At the GGA-PBEsol level, orthorhombic V₂MgO₅ (Cmcm) (uniaxial strain ε = -1.2% along [001]) shows a magnetization M of 0.2 μB/atom.

At the GGA-PBEsol level, orthorhombic TeSeO₄ (Ima2) shows a computed band gap Eg of 2.7 eV.

At the GGA-PBEsol level, monoclinic Al₅Ru₂Ti (Cm) shows an E_f of -0.3 eV/atom.

According to PBEsol+U, Ag4NpO5 (I4/m) has an average volume per atom of 14 Å^3/atom.